compound	symmetry	system	functional	result
FeO8RbTi3	Cm	double counting: following, bands: pbesol, kelvin: 600, wavelength: 633	PBEsol+DMFT at 600 K with no U on the anions	calculated paramagnetic-state gap in the dynamical mean-field theory calculation of optical properties 1.5 eV; R(633 nm) from DMFT 22 %; DMFT absorption coefficient at 633 nm 8.0 per μm; photon energy at α = 5 × 10⁴ cm⁻¹ for an insulator in DMFT 1.8 eV; DMFT-calculated solar absorptivity of the insulator at a film thickness of 200 nm 44 %
ZnIn2Te4	I-4	(103) surface	r²SCAN+rVV10	surface formation energy 0.52 J/m²
MoSeS (molybdenum sulfoselenide)	P-3m1	-	r²SCAN+rVV10	density 5.87 g/cm³; energy relative to the most stable decomposition products 16 meV atom⁻¹; cohesive energy 4.78 eV atom⁻¹
CaMn2O4	Pbcn	-	r²SCAN+U	net spin moment 0.00 μ_B/atom